Computed values

Q: What does r2SCAN+rVV10 give for an IrAl3(0001) slab (space group P63/mmc) (t_film = 7.7 Å) (remark: doubtful: it includes the strain energy of another functional's geometry)?
A: The surface energy is 1.7 J/m².

Task: estimate the PBEsol result for MgAl3Sc2Cd2 (space group Immm).
Answer: volume 19 Å³ per atom